Simulation summary

With ωB97M-V/SMD//B3LYP-D4, we obtain for the aqueous cleavage of the Si-N bond of Si(OH)F2-NHSiH3 (a cluster model of silicon nitride) by F⁻ (3 further explicit waters, etchant at 1 mol/L, an alternative to the lowest path found, associative path) (remark: this method missed its lab check; ωB97M-V's Si-N barriers are far below those from measured etch rates) a Gibbs energy barrier at 25 °C (largest rise from the reactants or any minimum reached first) of 67.8 kJ/mol.
Calculations on the aqueous cleavage of the Zn-O bond of Zn(OH)(H2O)2-OGa(OH)2(H2O) (a cluster model of an oxide of In, Ga, Zn or Sn, such as IGZO or ITO) by H2O2 (keeping its O-O bond) (3 further explicit waters, etchant at 1 mol/L, a path on which the metal first binds the new group) with ωB97M-V/SMD//B3LYP-D4 (remark: this method missed its lab check; the metal has fewer neighbors than in many solids, so may react far more easily than its film; the metal may hold too few waters; ωB97M-V's barriers on metals are below measured ones; forms with a further bridge, which can be much lower, were left out) yield a Gibbs energy barrier at 25 °C (largest rise from the reactants or any minimum reached first) of 20.1 kJ/mol and a log10 of the Eyring rate per bond in s⁻¹ (25 °C, 1 mol/L of etchant) of 9.3.
Calculations on the aqueous Ge(OGeH3)(OH)2-OGeH3 + HCl reaction (Ge–O cleavage, GeO2 cluster model) (3 further explicit waters, etchant at 1 mol/L, its parts already together, associative path) with LC-ωPBE-D3(BJ)/SMD//B3LYP-D4 (remark: this method missed its lab check) yield a Gibbs energy barrier at 25 °C (largest rise from the reactants or any minimum reached first) of 24.8 kJ/mol and a log10 of the Eyring rate per bond in s⁻¹ (25 °C, 1 mol/L of preassociated etchant) of 8.5.
Calculations on the aqueous cleavage of the Ge-O bond of GeH(GeH3)2-OH (a cluster model of germanium) by F⁻ (3 further explicit waters, etchant at 1 mol/L, an alternative to the lowest path found, associative path) with PBE0-D3(BJ)/SMD//B3LYP-D4 (remark: this method missed its lab check; rough, as a constrained structure stands in for a saddle) yield a Gibbs energy barrier at 25 °C (largest rise from the reactants or any minimum reached first) of 86.1 kJ/mol.
With r²SCAN-D4/SMD//B3LYP-D4, we obtain for the Si-N bond-breaking reaction in wet etching of silicon nitride (modeled as a Si(NHSiH3)3-NH2 cluster) by aqueous OH⁻ with N(CH3)4⁺ (3 further explicit waters, etchant at 1 mol/L, its parts already together, associative path) (remark: this method missed its lab check; ωB97M-V's Si-N barriers are far below those from measured etch rates) a Gibbs energy barrier at 25 °C (largest rise from the reactants or any minimum reached first) of 48.7 kJ/mol and a log10 of the Eyring rate per bond in s⁻¹ (25 °C, 1 mol/L of preassociated etchant) of 4.3.
Calculations on water-induced Sn–O bond scission in aqueous Sn(OH)3-OSn(OH)3 (a molecular model of SnO2) (3 further explicit waters, in pure water, hydrolysis) with PBE0-D3(BJ)/SMD//B3LYP-D4 (remark: this method missed its lab check; the metal has fewer neighbors than in many solids, so may react far more easily than its film; the metal may hold too few waters; ωB97M-V's barriers on metals are below measured ones; forms with a further bridge, which can be much lower, were left out) yield a Gibbs energy barrier at 25 °C (largest rise from the reactants or any minimum reached first) of 40.9 kJ/mol and a log10 of the Eyring rate per bond in s⁻¹ (25 °C, in pure water) of 5.6.
Calculations on the aqueous Si(NH2)3-NHCH3 + H3PO4 reaction (Si–N cleavage, SiCN cluster model) (3 further explicit waters, etchant at 1 mol/L, an alternative to the lowest path found, associative path) with LC-ωPBE-D3(BJ)/SMD//B3LYP-D4 (remark: this method missed its lab check; ωB97M-V's Si-N barriers are far below those from measured etch rates) yield a Gibbs energy barrier at 25 °C (largest rise from the reactants or any minimum reached first) of 47.4 kJ/mol.
With PBE0-D3(BJ)/SMD//B3LYP-D4, we obtain for the aqueous cleavage of the Si-N bond of Si(OSiH3)(NH2)2-NHSiH3 (a cluster model of silicon oxynitride) by HF (3 further explicit waters, etchant at 1 mol/L, associative path) (remark: this method missed its lab check; probably overstates the barrier, as another protonated group would leave first; ωB97M-V's Si-N barriers are far below those from measured etch rates) a Gibbs energy barrier at 25 °C (largest rise from the reactants or any minimum reached first) of 61.8 kJ/mol and a log10 of the Eyring rate per bond in s⁻¹ (25 °C, 1 mol/L of etchant) of 2.0.